transition-state theory on HSE06-D3(BJ)//r2SCAN+rVV10 run on methylated amorphous SiO2 (a model of SiOCH), with 2.8 Si-CH3 and 1.4 OH per nm², carrying the product of Mo(CO)6 → Mo(CO)5* + CO, reaction Mo(CO)5* + H2 → Mo(CO)4(H2)* + CO, 1.45 nm² supercell, gas pressure 10 Pa (remark: not checked against measurements; one patch of a glass that a learned potential made; the ligand could probably leave far faster unaided; the slab may have a lower form) finished: log10 of net reaction events per site per second at 150 °C, disregarding competing reactions = -8.7, log10 of net reaction events per site per second at 250 °C, disregarding competing reactions = -5.7, log10 of net reaction events per site per second at 350 °C, disregarding competing reactions = -3.7, log10 of net reaction events per site per second at 450 °C, disregarding competing reactions = -2.3
transition-state theory on ωB97M-V//r2SCAN+rVV10 run on monoclinic HfO2(001) after amination to coverages of 3.8 nm⁻² bridging NH2 and 3.8 nm⁻² bridging OH, reaction N-H* + HfCl4 → N-HfCl3* + HCl at a full inhibitor layer of butanethiol (bound by BuSH + NH2* → C4H9S* + NH3; 3.8 per nm²), less one molecule per cell,, 1.06 nm² supercell, gas pressure 10 Pa (remark: not checked against measurements; an unconfirmed saddle; the slab has a lower form; with estimated vibrations) finished: log10 of net reaction events per site per second at 150 °C, disregarding competing reactions = -14.4, log10 of net reaction events per site per second at 250 °C, disregarding competing reactions = -9.1, log10 of net reaction events per site per second at 350 °C, disregarding competing reactions = -5.5
transition-state theory on rev-vdW-DF2//r2SCAN+rVV10 run on amorphous Si3N4 with 4.3 NH2 and 4.3 NH per nm², carrying the product of N-H* + MoO2(acac)2 → N-MoO2(acac)* + Hacac, reaction MoO2(acac)* + H2 → MoHO(OH)(acac)*, 2.33 nm² supercell, gas pressure 10 Pa (remark: not checked against measurements; its edge-sharing tetrahedra may be unusually reactive; one patch of a glass that a learned potential made; the precursor's own reaction is doubtful; the product can fall back, so it assumes a further step that takes 1 s; the reference surface relaxed to a lower form; the slab has a lower form; with estimated vibrations) finished: log10 of net reaction events per site per second at 150 °C, disregarding competing reactions = -18.6, log10 of net reaction events per site per second at 250 °C, disregarding competing reactions = -17.2, log10 of net reaction events per site per second at 350 °C, disregarding competing reactions = -16.3, log10 of net reaction events per site per second at 450 °C, disregarding competing reactions = -15.6
transition-state theory on rev-vdW-DF2//r2SCAN+rVV10 run on bare molybdenum(110), reaction AlCl3 → AlCl2* + Cl* at a full inhibitor layer of (dimethylamino)trimethylsilane (bound by SiMe3(NMe2) → SiC5H14N* + ½ H2; 2.0 per nm²), 1.54 nm² supercell, gas pressure 10 Pa (remark: not checked against measurements; a higher saddle may lie on the way; other bonds change too; the inhibitors move aside, over an unknown barrier; with estimated vibrations) finished: log10 of net reaction events per site per second at 150 °C, disregarding competing reactions = 4.3, log10 of net reaction events per site per second at 250 °C, disregarding competing reactions = 4.3, log10 of net reaction events per site per second at 350 °C, disregarding competing reactions = 4.3